Simulation summary

At the PBEsol level, 1L SnGeSeTe (SnS-type, top Ge/Se, bottom Sn/Te) (polar input structure, geometry optimized) (remark: not checked against measurements; another form is lower than the polar one) shows an absolute VBM position (referenced to the vacuum above) of -4.416 eV and a conduction-band minimum (CBM) measured from the upper-surface vacuum level of -3.715 eV.